Calculated properties

compound	case	functional	thermoelectric power (TEP) at 300 K with doping of 1e+18 per cubic centimetre [μV/K]	thermoelectric power (TEP) at 300 K with doping of 1e+19 per cubic centimetre [μV/K]	thermoelectric power (TEP) at 300 K with doping of 1e+20 per cubic centimetre [μV/K]
laurite (RuS2)	free carriers (electrons)	HSE06 with spin–orbit coupling	-370	-183	-54